Computed values

DD-PBE0 on HSE06 geometries run on alpha-quartz SiO2 in P3221, complex formed by a nitrogen-on-oxygen substitution and a hafnium-on-silicon substitution, charge +2, spin 1/2, about C1 symmetry, nucleus: Si with 3 O at 1.58 to 1.70 Å and 1 N at 1.80 Å, 1.8 Å from the atom with the most spin finished: net spin on the atom (in its Voronoi cell) = 0.010 electrons
PBEsol on r²SCAN geometries run on W in Pm-3n, dissolved Re (remark: the same calculation in r2SCAN missed its lab check on differences between solutes) finished: equilibrium activation energy of diffusion by vacancies, from its most stable site = 6.74 eV
rev-vdW-DF2 run on bare w-ZnO(10-10), ordered monolayer of the amine C18H39N (R-NH2 → RNH2*, R = octadecyl), 3-molecule cell, 4.47 molecules/nm² (remark: this kind of calculation missed its lab check; such tilts were far too large) finished: mean tilt of the tails from the surface normal = 40 degrees
HSE06 hybrid DFT run on wurtzite AlN in P63mc, Y on Al's site, charge +1, spin 1/2, about Cs symmetry, nucleus: N with 3 Al at 1.91 to 1.96 Å and 1 Y at 2.21 Å, with the most spin finished: principal ¹⁴N hyperfine value (smallest in size) = -7.49 MHz, principal ¹⁴N hyperfine value (middle in size) = -7.53 MHz, principal ¹⁴N hyperfine value (largest in size) = 90.0 MHz, core-polarization part of the isotropic ¹⁴N hyperfine coupling = -32.5 MHz
HSE06 hybrid DFT run on MgO, platinum-on-magnesium substitution, charge -1, spin 1/2, about D4h symmetry, nucleus: Pt with 6 O at 2.24 to 2.45 Å, part of the defect and with the most spin finished: net spin on the atom (in its Voronoi cell) = 0.747 electrons, net s spin on the atom (in its PAW sphere) = -0.008 electrons, net p spin on the atom (in its PAW sphere) = 0.001 electrons, net d spin on the atom (in its PAW sphere) = 0.766 electrons
r2SCAN meta-GGA run on GaP, complex formed by the phosphorus vacancy and a nitrogen-on-phosphorus substitution, charge +1, C1 symmetry, local vibrational mode: the 3rd highest of 3 finished: share of the mode's kinetic energy (on the defect's N) = 0.87, angle of the motion from a ⟨111⟩ direction (for the defect's N) = 2 degrees
r²SCAN+rVV10 run on diffusion of the interstitial H along the coincidence interface of NiAl(110) with two sheets of graphene, 9:20 coincidence cell, 30° rotation, graphene strained 0.8% and -1.2% (remark: the same calculation in r2SCAN missed its lab check; an idealized interface) finished: segregation energy from the same defect in bulk NiAl (negative if bound) = -1.21 eV
RPBE//rev-vdW-DF2 run on reaction Al(N(CH3)2)* → Al* + N(CH3)2* on Al-terminated D023-ZrAl3(110) (remark: the barrier may be too low, as DFT didn't follow the whole path) finished: activation barrier from the adsorbed reactant = 0.48 eV
rev-vdW-DF2 run on monolayer HfS2 on a polar monolayer of CuInP2Se6, √3×√3 on 1×1 cells, rotated by 30°, the polar layer strained to fit, the polar layer's dipole away from HfS2, which lies on its side without the Cu (remark: not checked against measurements) finished: electrostatic potential step (vacuum above minus below) = -0.434 V
r²SCAN+rVV10 run on clean Ge(001)-(2×1) surface, band of the Ge-Si stretch of SiH bonded to two Cl and Ge (one mode per cell) at the reacting site after the step SiH2Cl2(g) → SiHCl2* + H* (at the two atoms of one dimer (bare Ge and bare Ge)), slab model with a cell area of 2.6 nm² (remark: the product may have lower forms) finished: harmonic wavenumber = 354 cm-1, harmonic wavenumber with D in place of H = 341 cm-1
r²SCAN+rVV10//rev-vdW-DF2 run on dissociation of adsorbed SiH2Cl2 into adsorbed SiH2Cl and adsorbed Cl on the Si-terminated (110) surface of Mo3Si precovered with 8.9 Cl per nm², periodic surface cell of 1.35 square nanometres (remark: not checked against measurements; it may split as it lands; the layer rearranges into a higher form than its reference, and a lower one may exist) finished: reaction energy (each species adsorbed separately) = 2.07 eV
HSE06 hybrid DFT run on bixbyite Sc2O3, scandium vacancy, on Sc bonded to 6 O at 2.12 Å on average, magnetization 1 μB per cell at charge +2 and 0 μB per cell at charge +1 (remark: the same atoms are lower as another defect; the spin is unsure; may be a broken-symmetry spin state) finished: mass-weighted displacement ΔQ between the charge states (+2/+1) = 2.04 amu^½ Å, largest displacement of an atom between the charge states (+2/+1) = 0.17 Å
RPBE run on Mg transport along the (11-21)/[1-100] symmetric tilt grain boundary in hexagonal close-packed Ru (remark: the same calculation in r2SCAN missed its lab check) finished: activation energy including any defect formation (along [1-100]) = 3.01 eV, activation energy including any defect formation (along [11-2-6]) = 3.01 eV, activation energy in the easiest direction minus the bulk's = -1.53 eV, activation energy in the easiest direction minus the bulk's, plus the segregation energy = -2.08 eV
rev-vdW-DF2 run on reaction Co(iPr-amd)2* → Co(CH3CH(CH3)NC(CH2)NCH(CH3)CH3)(iPr-amd)* + H* on Si-terminated CoSi2(111) precovered with 6.1 Co per nm², 1.49 nm² cell, iPr-amd: N,N'-diisopropylacetamidinate (remark: this method missed its lab check on clean surfaces' barriers; the program warned about an electronic state; the clean surface was searched harder than the layer; it binds differently on the clean surface) finished: energy of the transition state less that on the clean surface, both relative to the gas = -1.20 eV
HISS run on 4H-SiC, complex formed by a sulfur-on-carbon substitution and a germanium-on-silicon substitution, hh configuration (C at an h site, Si at an h site), magnetic moment 0 μB in charge state +2 and 1 μB in charge state +1 (remark: the pair isn't bound at some charges; this method missed its lab check) finished: transition level above valence band (+2/+1) = 3.00 eV, transition level below conduction band (+2/+1) = 0.68 eV
optB88-vdW//rev-vdW-DF2 run on CH2CHCC* dissociation to CHCHCC* + H* on the RuAl(110) surface exposing both Al and Ru (remark: the same calculation in rev-vdW-DF2 missed its lab check) finished: activation barrier from the adsorbed reactant = 0.25 eV